## SiAsTe3 (R-3)
r2SCAN+rVV10 results
energy offset between the first and second valence bands: 0.67 eV

## ScYO2S (P4mm)
r2SCAN results
energy offset between the first and second valence bands: 0.00 eV

## In2GeI8 (C2/m)
r2SCAN+rVV10 results
energy offset between the first and second valence bands: 0.30 eV

## Cs2B4O5(OH)4·H2O (P-1)
r2SCAN results
energy offset between the first and second valence bands: 0.00 eV

## SnIn2BaBr6 (R3)
r2SCAN+rVV10 results
energy offset between the first and second valence bands: 0.05 eV

## Er2HoTl3Te6 (C2/m)
r2SCAN+rVV10 results
energy offset between the first and second valence bands: 0.91 eV

## Ga2Al4O8(O2) (Pnnm)
r2SCAN results
energy offset between the first and second valence bands: 0.00 eV

## KB4O6F (Cc)
r2SCAN results
energy offset between the first and second valence bands: 0.00 eV

## rosiaite-type CaSb2O6
r2SCAN results
energy offset between the first and second valence bands: 0.13 eV

## C26H16N4O4 (P-1)
r2SCAN+rVV10 results
energy offset between the first and second valence bands: 0.03 eV

## AlNa5S4 (P2_1/m)
r2SCAN results
energy offset between the first and second valence bands: 0.00 eV

## PaBa2TlO6 (C2/m)
r2SCAN results
energy offset between the first and second valence bands: 0.09 eV

## C13H13ClFNO6 (P21)
r2SCAN+rVV10 results
energy offset between the first and second valence bands: 0.02 eV

## IrFr3H6 (Fm-3m)
r2SCAN results
energy offset between the first and second valence bands: 0.00 eV

## Bi2InLiCs2 (Ibam)
r2SCAN+rVV10 results
energy offset between the first and second valence bands: 0.08 eV

## C10H13Cl2NO4 (P-1)
r2SCAN+rVV10 results
energy offset between the first and second valence bands: 0.09 eV

## Ca2Al2SnSi6O18(OH)2·2H2O (P21/c)
r2SCAN results
energy offset between the first and second valence bands: 0.00 eV

## CsNaTiF6 (Pbcm)
r2SCAN results
energy offset between the first and second valence bands: 0.00 eV

## DyYCu2O2Se2 (P4mm)
r2SCAN results
energy offset between the first and second valence bands: 0.00 eV

## Li4Sn3Se8 (R-3m)
r2SCAN results
energy offset between the first and second valence bands: 0.00 eV

## C15H12ClN5O (P2_1)
r2SCAN+rVV10 results
energy offset between the first and second valence bands: 0.00 eV

## Ga2KCl7 (Pna2_1)
r2SCAN+rVV10 results
energy offset between the first and second valence bands: 0.00 eV

## Nd4Cu2O7 (C2/m)
r2SCAN results
energy offset between the first and second valence bands: 0.20 eV

## C24H8 (Cmc2_1)
r2SCAN+rVV10 results
energy offset between the first and second valence bands: 0.00 eV

## HgLu2S4 (Fd-3m)
r2SCAN results
energy offset between the first and second valence bands: 0.00 eV

## RbGeI3 (P212121)
r2SCAN+rVV10 results
energy offset between the first and second valence bands: 0.00 eV

## MgBa3GeN4 (Pnna)
r2SCAN results
energy offset between the first and second valence bands: 0.00 eV

## RaSeF6 (R-3m)
r2SCAN results
energy offset between the first and second valence bands: 1.99 eV

## K5RbCl6 (C2/m)
r2SCAN+rVV10 results
energy offset between the first and second valence bands: 0.00 eV

## C11H16O3 (C222_1)
r2SCAN+rVV10 results
energy offset between the first and second valence bands: 0.00 eV

## Cr2AgPmO8 (I-4m2)
r2SCAN results
energy offset between the first and second valence bands: 0.23 eV

## HgAg2SiSe4 (I-42m)
r2SCAN+rVV10 results
energy offset between the first and second valence bands: 0.00 eV